DFT results

1. CuRh2Mg in P4/mmm: r²SCAN interband contribution to ε2 at 3 eV 13, interband contribution to ε2 at 5 eV 5.3
2. Ba2RhPtN in P4/mmm: r²SCAN+rVV10 interband contribution to ε2 at 0.5 eV 88, interband contribution to ε2 at 0.75 eV 21, interband contribution to ε2 at 1 eV 13, interband contribution to ε2 at 1.25 eV 13, interband contribution to ε2 at 1.5 eV 12, interband contribution to ε2 at 2 eV 11
3. YPt2Zn3 in Immm: r²SCAN interband contribution to ε2 at 0.5 eV 101, interband contribution to ε2 at 0.75 eV 84, interband contribution to ε2 at 1 eV 49, interband contribution to ε2 at 1.25 eV 30, interband contribution to ε2 at 1.5 eV 22, interband contribution to ε2 at 2 eV 14
4. Bi4Pd4Ba3 in Immm: r²SCAN+rVV10 interband contribution to ε2 at 0.5 eV 39, interband contribution to ε2 at 0.75 eV 26, interband contribution to ε2 at 1 eV 19, interband contribution to ε2 at 1.25 eV 16, interband contribution to ε2 at 1.5 eV 15, interband contribution to ε2 at 2 eV 7.8
5. PtMn2Ta in P4/mmm: r²SCAN interband contribution to ε2 at 0.5 eV 28, interband contribution to ε2 at 0.75 eV 32, interband contribution to ε2 at 1 eV 28, interband contribution to ε2 at 1.25 eV 32, interband contribution to ε2 at 1.5 eV 31, interband contribution to ε2 at 2 eV 32
6. Ba3InBi in C2/m: r²SCAN+rVV10 interband contribution to ε2 at 0.5 eV 16, interband contribution to ε2 at 0.75 eV 14, interband contribution to ε2 at 1 eV 16, interband contribution to ε2 at 1.25 eV 15, interband contribution to ε2 at 1.5 eV 14, interband contribution to ε2 at 2 eV 11
7. ZnPt4Sr2As3 in P-4m2: r²SCAN interband contribution to ε2 at 0.5 eV 48, interband contribution to ε2 at 0.75 eV 17, interband contribution to ε2 at 1 eV 20, interband contribution to ε2 at 1.25 eV 19, interband contribution to ε2 at 1.5 eV 17, interband contribution to ε2 at 2 eV 13
8. Ca3Pd7Ag2 in R-3m: r²SCAN interband contribution to ε2 at 0.5 eV 38, interband contribution to ε2 at 0.75 eV 31, interband contribution to ε2 at 1 eV 40, interband contribution to ε2 at 1.25 eV 39, interband contribution to ε2 at 1.5 eV 30, interband contribution to ε2 at 2 eV 18
9. GaAu2AgSr in I-4m2: r²SCAN interband contribution to ε2 at 3 eV 4.9, interband contribution to ε2 at 5 eV 4.9
10. CuRhCoHf in Pmmm: r²SCAN interband contribution to ε2 at 3 eV 22, interband contribution to ε2 at 5 eV 8.8
11. La2Rh3CuP4 in P-4m2: r²SCAN interband contribution to ε2 at 0.5 eV 62, interband contribution to ε2 at 0.75 eV 37, interband contribution to ε2 at 1 eV 25, interband contribution to ε2 at 1.25 eV 23, interband contribution to ε2 at 1.5 eV 17, interband contribution to ε2 at 2 eV 10
12. MgGaAl14 in Amm2: r²SCAN interband contribution to ε2 at 0.5 eV 221, interband contribution to ε2 at 0.75 eV 115, interband contribution to ε2 at 1 eV 117, interband contribution to ε2 at 1.25 eV 64, interband contribution to ε2 at 1.5 eV 37, interband contribution to ε2 at 2 eV 15
13. NaCl-type neptunium bismuthide: r²SCAN+rVV10 interband contribution to ε2 at 0.5 eV 18, interband contribution to ε2 at 0.75 eV 13, interband contribution to ε2 at 1 eV 13, interband contribution to ε2 at 1.25 eV 12, interband contribution to ε2 at 1.5 eV 11, interband contribution to ε2 at 2 eV 11
14. InAuPd6 in C2/m: r²SCAN interband contribution to ε2 at 3 eV 10, interband contribution to ε2 at 5 eV 5.3
15. Sn3InRh4La2 in P-4m2: r²SCAN interband contribution to ε2 at 3 eV 8.4, interband contribution to ε2 at 5 eV 6.3
16. Gd2RuPt in P4/mmm: r²SCAN interband contribution to ε2 at 3 eV 13, interband contribution to ε2 at 5 eV 8.3
17. InMnNb6 in Pm-3: r²SCAN interband contribution to ε2 at 0.5 eV 113, interband contribution to ε2 at 0.75 eV 82, interband contribution to ε2 at 1 eV 72, interband contribution to ε2 at 1.25 eV 57, interband contribution to ε2 at 1.5 eV 41, interband contribution to ε2 at 2 eV 28
18. CaB12 (calcium dodecaboride) in Fm-3m: r²SCAN interband contribution to ε2 at 3 eV 10, interband contribution to ε2 at 5 eV 6.9
19. La6As3Se2S in C2/m: r²SCAN+rVV10 interband contribution to ε2 at 3 eV 5.1, interband contribution to ε2 at 5 eV 7.5
20. Pt3Rh3Ru2 in Immm: r²SCAN interband contribution to ε2 at 3 eV 17, interband contribution to ε2 at 5 eV 4.3
21. SnAuPd3 in Cmcm: r²SCAN interband contribution to ε2 at 0.5 eV 77, interband contribution to ε2 at 0.75 eV 40, interband contribution to ε2 at 1 eV 31, interband contribution to ε2 at 1.25 eV 25, interband contribution to ε2 at 1.5 eV 20, interband contribution to ε2 at 2 eV 14
22. Pt3La2P in Fmmm: r²SCAN interband contribution to ε2 at 3 eV 13, interband contribution to ε2 at 5 eV 8.6
23. Nb3RhS6 in P6322: r²SCAN interband contribution to ε2 at 0.5 eV 20, interband contribution to ε2 at 0.75 eV 13, interband contribution to ε2 at 1 eV 21, interband contribution to ε2 at 1.25 eV 15, interband contribution to ε2 at 1.5 eV 13, interband contribution to ε2 at 2 eV 9.5
24. AlWSi in Fdd2: r²SCAN interband contribution to ε2 at 3 eV 15, interband contribution to ε2 at 5 eV 21